- clean molybdenum (110) surface, reaction MoO2Cl2 → MoO2Cl2* (between the inhibitors) at a full inhibitor layer of butanal (bound by butanal → C4H7O* + ½ H2; 5.9 per nm²), 1.54 nm² of surface per supercell: r2SCAN+rVV10 (remark: not checked against measurements; the top may be a constrained point on the way into the layer) transition-state level, with the zero of energy at the separated reactants 0.47 eV
- diamond cubic Si in Fd-3m, Sb on Si's site next to interstitial H, charge 0: DFT-r2SCAN (remark: such values missed their lab check; one k-point can split like atoms by about 0.3 eV; the frozen core may make Si's shifts 10 to 20% too large) Si 2p initial-state CLS (binding-energy scale, perfect-crystal reference) of one atom at a distance of 0.7 Å from the defect centre -0.17 eV, Si 2p initial-state CLS (binding-energy scale, perfect-crystal reference) of one atom at a distance of 2.4 Å from the defect centre -0.16 eV, ΔEB(Si 2p) relative to the perfect crystal (initial state, mean of 2 atoms 2.5 Å from the defect centre) -0.16 eV, ΔEB(Si 2p) relative to the perfect crystal (initial state, mean of 3 atoms 3.9 Å from the defect centre) -0.09 eV, ΔEB(Si 2p) relative to the perfect crystal (initial state, mean of 3 atoms 4.0 Å from the defect centre) 0.21 eV, ΔEB(Si 2p) relative to the perfect crystal (initial state, mean of 3 atoms 4.5 Å from the defect centre) -0.04 eV
- InGaZnO4 (amorphous, low density, 5.53 g/cm³), Zn atom (bonded to 4 O; 3.28 Å from the defect) at an O vacancy (charge 0; the missing O was bonded to 2 In and 1 Ga; nearest metals In at 1.5 Å, In at 2.0 Å, Ga at 2.9 Å, Ga at 3.2 Å and In at 3.2 Å): LAK on r2SCAN geometries (remark: such values missed their lab check; a learned potential made the glass; the sign means little, as η is near 1) ⁶⁷Zn quadrupolar coupling constant C_Q 46.1 MHz
- cerium-doped tetragonal ZrO2 (P42/nmc) at 12.5% cation substitution, dopants stacked in consecutive adjacent cation planes normal to the polar structure's c axis, Zr28Ce4O64 supercell, zero stress: HSE06 on r2SCAN+rVV10 geometries (remark: not checked against measurements) calculated band-gap energy (counting any defect levels) 4.06 eV
- Si4O5N2 on Si(001), Si atom (bonded to 1 O at 1.62 Å, 1 N at 1.84 Å and 2 Si at 2.36 to 2.41 Å; 2.3 Å from the defect's centre; 0.7 Å into the Si from the interface) at interstitial H (charge +1; at the interface) in a stack: r2SCAN ΔSCF on HSE06 geometries (remark: atoms' shifts narrowly missed their lab check; one small model of the interface; the frozen core made Si's shifts 12% too large in test molecules) defect-induced shift in the Si 2p binding energy of the same atom 0.78 eV
- amorphous Si3N4 with 4.3 NH2 and 4.3 NH per nm², carrying the product of Ru(tmm)(CO)3 → Ru(tmm)(CO)2* + CO, H2 adsorbed, lateral cell area 1.16 nm², under 10 Pa of gas: transition-state theory on HSE06-D3(BJ)//r2SCAN+rVV10 (remark: not checked against measurements; one patch of a glass that a learned potential made; the slab has a lower form) log10(θ) at adsorption-desorption equilibrium for the intact molecule, 250 °C, reactions ignored -7.7
- Al0.75Sc0.25N with 4.17% cation-site La doping in the layered-hexagonal (h-BN-type) phase, layers held planar, fully relaxed, single Al34Sc12La2N48 SQS: r2SCAN+rVV10 average effective coordination number of N 4.3, mean bond distance of N to its bonded neighbours 2.003 Å
- the gas-phase ion-pair formation e⁻ + NHEt → MeCH=NH⁺ + H⁻ + e⁻, parent molecule: ethylaminyl radical: ωB97M-V//ωB97X-D3(BJ) (remark: not checked against measurements) 0 K thermochemical threshold energy 9.74 eV
- first intermediate in the aqueous cleavage of the Si-Ge bond of SiH2(OH)-GeH3 (a cluster model of SiGe) by water, 3 further explicit waters, in pure water, associative path; at this point: adduct: ωB97M-V/SMD//B3LYP-D4 Wiberg bond order between the central Si and the leaving Ge 0.71, IAO charge on the central Si atom 1.08 e, net atomic charge of the leaving Ge from IAO population analysis -0.04 e
- 4H-SiC in P63mc, interstitial N, net spin 1 μB at charge +2 and 0 μB at charge +1: HISS + one-dimensional multiphonon theory with HSE06 coupling (remark: such values missed their lab check badly, and real capture can be far faster) direct multiphonon hole capture cross-section at 300 K, charge state +1 4.1e-18 cm²
- GaN in P6_3mc, #186, wurtzite-type, uniaxial deformation normal to (11-20) without Poisson relaxation: DFT-r2SCAN (remark: on a coarse k-mesh that may miss the band edges) Eg at the highest stress reached with r2SCAN 0.56 eV
- atomic O adsorbed on Rh(111) precovered with 10.2 O per nm², 1.57 nm² cell: optB88-vdW//rev-vdW-DF2 (remark: the same calculation in rev-vdW-DF2 missed its lab check on clean surfaces; the clean surface's cell may differ in width) change in adsorption energy relative to the clean surface (positive = weaker binding) 0.96 eV
- gallium-doped TiO2 in the rutile phase (3 Ga replacing Ti, 1 Ga interstitial, 12-f.u. cell), lowest-energy ordering found, stress-free lattice, symmetry P1, ideal rutile axes chosen so that a ≤ b, single domain, mechanically clamped response at 0 K: DFT (LDA) (remark: the same calculation in r2SCAN+rVV10 missed its lab check; the rutile cell can't hold a distortion that may lower it; undoped rutile TiO2 comes out much too soft) smallest principal component of the static permittivity tensor 46.4, intermediate principal value of the static permittivity tensor 64.4, maximum principal static relative permittivity 81.3
- adsorbed HCl on clean GaAs(110), not dissociated, surface concentration 0.74E14 cm-2: HSE06-D3//r2SCAN+rVV10 (remark: the same calculation in r2SCAN+rVV10 missed its lab check; at best metastable, as a reacted form is lower in r2SCAN+rVV10) adsorption energy, defined as E(adsorbate/surface) − E(surface) − E(free adsorbate) -0.36 eV
- AlTi in P4/mmm, #123, intrinsic superlattice stacking fault (S-ISF) on (111), translation 1/6[11-2], biaxial ε∥ = 2% (tensile): DFT-r2SCAN (remark: rough) excess volume per unit fault area, ΔV/A -0.04 Å
- V_N near the Si3N4/Si(001) interface, 3-coordinated site (all Si) in amorphous Si3N4, 4.3 Å away from interface 2: TASK (remark: one site in one model; shallow levels aren't counted) stable defect charge at EF − EV = 0, with EV that of Si 1 e, defect charge state with the Fermi level at the Si conduction band edge 0.00 e